[r2SCAN meta-GGA] LaYBi2 in R-3m, -1% biaxial strain in the (10-10) plane: lowest optical phonon at the zone centre (negative if imaginary) = 84.32 cm⁻¹
[r2SCAN meta-GGA] InAlO3 in #160, pressure: 3 GPa: lowest optical phonon at the zone centre (negative if imaginary) = 191.1 cm⁻¹, mean lattice thermal conductivity at 300 K = 33.98 W/(m K), lattice thermal conductivity across the c axis at 300 K = 36.39 W/(m K), lattice thermal conductivity along the c axis at 300 K = 29.17 W/(m K), mean lattice thermal conductivity at 300 K with a single isotope of each element = 34.05 W/(m K)